{"compound": "Ga4AgNi", "space_group": "P4/mmm, #123", "method": "DFT-r2SCAN", "volume [Å³ per atom]": 16.8}
{"compound": "MgBaPH", "space_group": "P4/nmm, #129", "system": "at the lattice parameters of BaMgAsH", "method": "DFT-PBEsol", "computed smallest direct gap [eV]": 1.605}
{"compound": "NiW3Ti2", "space_group": "C2, #5", "method": "DFT-PBEsol", "remark": "without LO-TO splitting", "highest zone-center phonon frequency [cm⁻¹]": 288}
{"compound": "CoPd5", "space_group": "Cmmm", "method": "EAM (force field)", "lowest optical phonon at the zone centre (negative if imaginary) [cm⁻¹]": 118.6}